Simulation summary

Formula	Symmetry	Theory	Remark	Formation energy referenced to the Pnma phases of VCoGe and WCoGe [meV atom⁻¹]
vanadium tungsten cobalt germanide (VW3Co4Ge4)	Pm	BLYP	doubtful: it includes the strain energy of another functional's geometry	-4.570
vanadium tungsten cobalt germanide (V3WCo4Ge4)	Pm	SOGGA	doubtful: it includes the strain energy of another functional's geometry	-5.573